Simulation summary

According to LAK on r²SCAN geometries, an O atom (bonded to 3 In and 1 Zn; 3.07 Å from the defect) at an O vacancy holding one H (charge +1; as H on metal; the missing O was bonded to 3 In and 1 Zn; nearest metals In at 2.1 Å, In at 2.2 Å, Zn at 2.2 Å, In at 2.4 Å and Ga at 2.9 Å) in In-Ga-Zn oxide (amorphous, 3:1:1 metal atomic ratio) (remark: such values missed their lab check; a learned potential made the glass; the sign means little, as η is near 1) has a C_Q(¹⁷O) of 2.15 MHz.